Calculated properties

crystal  symmetry  system  method  remark  result
LiCaPb  P-6m2  r2SCAN structure  LAK + Boltzmann transport with a constant relaxation time  the same calculation in r2SCAN missed its lab check on Hall coefficients for a constant mean free path  ordinary weak-field Hall coefficient at 295 K (negative if electron-like) (field along a) 19.9 ×10⁻¹⁰ m³/C; ordinary weak-field Hall coefficient at 295 K (negative if electron-like) (field along c) 18.1 ×10⁻¹⁰ m³/C; ordinary weak-field Hall coefficient at 295 K (negative if electron-like) (averaged over directions) 19.3 ×10⁻¹⁰ m³/C
gas-phase ion-pair formation e⁻ + NHEt → CH2=NH⁺ + CH3⁻ + e⁻  -  parent molecule: ethylaminyl radical  ωB97M-V//ωB97X-D3(BJ)  not checked against measurements  thermochemical threshold energy at 0 K 10.66 eV
the first intermediate in the aqueous cleavage of the Si-N bond of Si(NHSiH3)(NH2)2-NH2 (a cluster model of silicon nitride) by water  -  3 further explicit waters, in pure water, associative path; at this point: adduct  B3LYP-D4/C-PCM  -  Si-N distance (bond to the leaving group) 1.758 Å; Si-O distance (new bond) 1.756 Å; angle between the new bond and the bond to the leaving group 92 degrees
gaseous HfH3(SH)  -  name: trihydrido(sulfanyl)hafnium  r2SCAN-D4//ωB97X-D3(BJ)  not checked against measurements  vertical ionization energy 10.03 eV; adiabatic ionization energy (the cation is rearranged) 8.67 eV; vertical electron affinity 0.50 eV; adiabatic electron affinity 0.84 eV; anion vertical detachment energy 1.21 eV